First-principles data

Q: What does r2SCAN meta-GGA give for an In atom (bonded to 5 O; 2.52 Å from the defect) at interstitial H (charge +1; as a hydroxyl; nearest metals In at 2.3 Å, Ga at 2.4 Å, In at 2.5 Å, Ga at 2.6 Å and Ga at 2.9 Å) in amorphous InGaZnO4 (remark: not checked against measurements; a learned potential made the glass; without the cell's charged background, about 0.2 eV higher per unit of positive charge; with the core hole its sign may differ)?
A: The initial-state In 1s core-level binding energy shift relative to the In average in the defect-free film is 0.41 eV and the defect-induced initial-state shift in the In 1s binding energy of the same atom is 0.21 eV.